Task: estimate the PBE+D3(BJ) result for an ultrathin sheet of monoclinic molybdenum rhenium selenide MoReSe4 (No. 8) (1-layer).
Answer: formation energy per atom -0.30 eV/atom

Q: What does GGA-PBEsol give for Hf2NbCN2 (Pmm2)?
A: The formation energy per atom is -1.49 eV/atom.

Task: estimate the RPBE result for rhombohedral hafnium zirconium titanium selenide HfZrTiSe6 (No. 146) (remark: doubtful: it includes the strain energy of another functional's geometry).
Answer: formation energy per atom -1.15 eV/atom

Task: estimate the vdW-DF2 result for InGaSbAs (R3m) (remark: doubtful: it includes the strain energy of another functional's geometry).
Answer: formation energy per atom -0.11 eV/atom

Task: estimate the MACE-MPA-0 (machine-learned potential) result for trigonal Ti2Se3Te (No. 156) (remark: doubtful: it includes the strain energy of another functional's geometry).
Answer: formation energy per atom -0.90 eV/atom

Q: What does GGA-PBE give for tetragonal zirconium titanium oxide Zr3TiO8 (No. 121)?
A: The formation energy per atom is -3.32 eV/atom.

Q: What does DFT-LDA give for trigonal Mo2Cr2CN3 (No. 156)?
A: The formation energy per atom is -0.70 eV/atom.

Task: estimate the PET-OMat-S (machine-learned potential) result for monoclinic Sr2CN2Cl2 (No. 12).
Answer: formation energy per atom -1.72 eV/atom

Q: What does r²SCAN give for tetragonal barium gallium bismuth oxide Ba6GaBiO2 (No. 123)?
A: The formation energy per atom is -1.53 eV/atom.

Q: What does GGA-PBE give for orthorhombic HfSnGe2O8 (No. 21)?
A: The formation energy per atom is -2.01 eV/atom.

Q: What does PBE+D3 give for Al4SbPAs2 (Pm)?
A: The formation energy per atom is -0.42 eV/atom.

Q: What does DFT-LDA give for cubic Cu3NiAl4 intermetallic (No. 229) (remark: doubtful: it includes the strain energy of another functional's geometry)?
A: The formation energy per atom is -0.31 eV/atom.

Q: What does DFT-LDA give for tetragonal TiSiO4 (No. 109) (remark: doubtful: it includes the strain energy of another functional's geometry)?
A: The formation energy per atom is -3.14 eV/atom.

Task: estimate the r²SCAN result for AlGa5P2As4 (P1) (remark: doubtful: it includes the strain energy of another functional's geometry).
Answer: formation energy per atom -0.50 eV/atom

Q: What does PET-OMat-S (machine-learned potential) give for orthorhombic Nb3AsP2 (No. 44)?
A: The formation energy per atom is -0.87 eV/atom.

Task: estimate the MACE-MPA-0 (machine-learned potential) result for triclinic CoRhAgCu intermetallic (No. 1).
Answer: formation energy per atom 0.22 eV/atom

Task: estimate the PET-MAD-S 1.6 (machine-learned potential) result for orthorhombic Hf3ZrNbC3N2 (No. 44).
Answer: formation energy per atom -1.40 eV/atom

Q: What does revPBE give for tetragonal BaFe2PAs (No. 107) (remark: doubtful: it includes the strain energy of another functional's geometry)?
A: The formation energy per atom is -0.62 eV/atom.

Q: What does GGA-PBEsol give for W3GeSi5 (Fmm2) (remark: doubtful: it includes the strain energy of another functional's geometry)?
A: The formation energy per atom is -0.35 eV/atom.

Q: What does GGA-PBEsol give for HgSnN2 (R3m)?
A: The formation energy per atom is 0.58 eV/atom.

Task: estimate the optB88-vdW result for an ultrathin sheet of rhombohedral In2SeS (No. 160) (1-layer) (remark: doubtful: it includes the strain energy of another functional's geometry).
Answer: formation energy per atom -0.53 eV/atom

Q: What does GGA-PBE give for FeSc2S4 (Fd-3m)?
A: The formation energy per atom is -1.43 eV/atom.

Task: estimate the SevenNet-0 (machine-learned potential) result for monoclinic yttrium gallium aluminum nitride YGaAlN3 (No. 8).
Answer: formation energy per atom -0.97 eV/atom

Q: What does r2SCAN+rVV10 give for tetragonal Mg4TeSSe2 (No. 121)?
A: The formation energy per atom is -1.39 eV/atom.

Task: estimate the GGA-PBEsol result for Ti2CO6 (C222).
Answer: formation energy per atom -2.33 eV/atom

Q: What does DFT-LDA give for tetragonal Li3PS2Se2 (No. 113) (remark: doubtful: it includes the strain energy of another functional's geometry)?
A: The formation energy per atom is -0.91 eV/atom.

Task: estimate the PET-OMAD-S+D3(BJ) (machine-learned potential) result for an ultrathin sheet of 3R-GaSe (1-layer).
Answer: formation energy per atom -0.43 eV/atom

Task: estimate the RPBE result for orthorhombic hafnium titanium silicide HfTiSi2 (No. 26) (remark: doubtful: it includes the strain energy of another functional's geometry).
Answer: formation energy per atom -0.75 eV/atom

Q: What does revPBE+D3(BJ) give for tetragonal Rb4SrMgZn2F12 (No. 139) (remark: doubtful: it includes the strain energy of another functional's geometry)?
A: The formation energy per atom is -2.89 eV/atom.

Task: estimate the GGA-PBE result for HfTi3 (Imm2).
Answer: formation energy per atom 0.03 eV/atom

Task: estimate the r²SCAN result for trigonal HfSSe (No. 156) (remark: doubtful: it includes the strain energy of another functional's geometry).
Answer: formation energy per atom -1.68 eV/atom

Q: What does PBE+D3(BJ) give for epsilon-InSe (No. 187)?
A: The formation energy per atom is -0.48 eV/atom.
As measured, InSe (rhombohedral, R3m) has a formation enthalpy of -118 kJ/mol (298 K).